compound; symmetry; case; method; result
SnSiO4; I-4; at 7.5 GPa; DFT-PBEsol; lowest optical phonon at the zone centre (negative if imaginary) 115.1 cm⁻¹
Ag2MnSnSe4; I-42m; -; SevenNet-l3i5 (machine-learned potential); volume 28 Å³ per atom